NbN (P6̄m2, no. 187), Ag diffusion by exchange with a vacancy, on Nb's site, paired with a vacancy of Nb | PBEsol on r²SCAN geometries (remark: the same calculation in r2SCAN missed its lab check) | activation energy of diffusion at a fixed vacancy concentration: 2.15 eV
amorphous indium-gallium oxide (1:2 In:Ga), Ga atom (bonded to 5 O; 2.69 Å from the defect) at an O vacancy (charge +2; the missing O was bonded to 2 Ga; nearest metals Ga at 2.2 Å, Ga at 2.7 Å, Ga at 2.9 Å, In at 3.4 Å and In at 3.5 Å) | r2SCAN meta-GGA (remark: such values missed their lab check; a learned potential made the glass) | quadrupole coupling C_Q of ⁷¹Ga: 19.5 MHz | field-gradient asymmetry η: 0.32